First-principles data

At the WC level, MgNbCuNi (F-43m) (at the lattice parameters of MgNbIrNi) shows a magnetization M of 0.0 μB/atom.

According to BEEF-vdW, LaGa2Ge2 (P-3m1) has a near-Fermi-level density of states (DOS, window half-width ≈ 0.2 eV) of 0.376 states/eV per atom.

According to PET-OMat-S (machine-learned potential), TlGa3Te4S4 (P1) has an average volume per atom of 28 Å3/atom.

According to r²SCAN, V4In2CO (P-3m1) has an average volume per atom of 14 Å3/atom.